Computed values

[DFT-r2SCAN] TaAs (tantalum arsenide) [I4₁md], freestanding 1.76 nm thick membrane with (001) surface orientation, made, thickness: 12 atomic layers, surfaces: nonequivalent, top termination: Ta (remark: magnetic here, unlike the bulk, perhaps spuriously): density of states at the Fermi level = 0.311 states/(eV atom)